DFT results

formula	system	functional	remark	result
reaction TiCp2* → Ti(Cp)* + (Cp)* on Si/Ti-terminated C54-TiSi2(131) (axes a < b < c)	-	RPBE//rev-vdW-DF2	this method puts whole depositions too far uphill; an adsorbate's ring lies on the surface, and has nearly left its metal	reaction energy for separately adsorbed reactants and products -0.41 eV
otherwise clean Si(001)-2×1	reaction I* + H* → HI(g) (recombinative desorption) at neighbouring atoms of two dimers in one row (Si-I and Ge-H), 2.36 nm² cell	r2SCAN+rVV10	not checked against measurements; a state with two lone dangling bonds may have a lower, spin-polarized form	energy of reaction including desorption of the gaseous product 2.46 eV
otherwise clean Si(001)-2×1, with one C atom in the nearest like top site that isn't bonded to the site	reaction PH2* → PH* + H* (decomposition of an adsorbed fragment; the group's H moves to a surface Si atom that is two bonds from its site) at the two atoms of one dimer (Si-PH2 and Si-H), 2.36 nm² cell	rev-vdW-DF2//r2SCAN+rVV10	not checked against measurements; a bare dimer is flat rather than buckled in some state	reaction energy for forming the product at the most favourable site found -0.44 eV
Si22C22O33H66 supercell representing low-k OSG (SiCOH) with one terminal methyl per Si	reaction Si-O + CH3OH → Si-OCH3 + H-O of one molecule with one Si-O bond, attack on Si bonded to 3 O and 1 C, cleaving one 1.64 Å bond to O that bridges 2 Si at 127°, site chosen for low TS energy	r2SCAN+rVV10	this method missed its lab check on reaction energies; the glass is a bond-switching model	ΔE_r with respect to the isolated gas molecule and the empty glass host (exothermic if < 0) -0.25 eV
the reaction cyclo[CH(O)CHCHCHCH]* + O* → cyclo[CCHCH(O)CHCH]* + OH* on Rh(100)	-	r2SCAN+rVV10//rev-vdW-DF2	not checked against measurements	reaction energy for separately adsorbed reactants and products 0.42 eV
decomposition of SiBr2Cl* to SiBrCl* and Br* on the Sc/Si-terminated (010) surface of ScSi indexed with c < a < b	-	r2SCAN+rVV10//rev-vdW-DF2	not checked against measurements	reaction energy for separately adsorbed reactants and products -1.34 eV
non-crystalline SrTiO3	reaction Ti-O + HF → Ti-F + H-O of one molecule with one Ti-O bond, 3 typical bonds, averaged	r2SCAN on r2SCAN+rVV10 geometries	the same calculation in r2SCAN+rVV10 missed its lab check on reaction energies; a learned potential made the glass; the search is unsure in glasses with a metal; many such bonds gave no path; at some sites the attacked bond doesn't fully break	ΔE_r with respect to the isolated gas molecule and the empty glass host (exothermic if < 0) -0.89 eV
H2* + F* → HF* + H* on the silicon-terminated (110) surface of Mo5Si3	-	optB88-vdW//rev-vdW-DF2	not checked against measurements	reaction energy for separately adsorbed reactants and products 0.55 eV